First-principles data

Q: What does r²SCAN give for a Zn atom (bonded to 4 O; 2.51 Å from the defect) at interstitial H (charge +1; as a hydroxyl; nearest metals Ga at 2.5 Å, Zn at 2.5 Å, Zn at 2.7 Å, Ga at 2.8 Å and Ga at 3.0 Å) in glassy InGaZnO$_{4}$ (remark: such values missed their lab check; a learned potential made the glass; includes a lasting rearrangement of the glass; the sign means little, as η is near 1)?
A: The ⁶⁷Zn C_Q is -15.2 MHz and the EFG tensor asymmetry is 0.96.

Task: estimate the LAK on r2SCAN geometries result for a Zn atom (bonded to 4 O at 1.94 to 2.09 Å) in amorphous In-Ga-Zn-O (In:Ga:Zn = 1:1:2) (defect-free, quenched sample 2) (remark: such values missed their lab check; a learned potential made the glass).
Answer: ⁶⁷Zn C_Q 31.2 MHz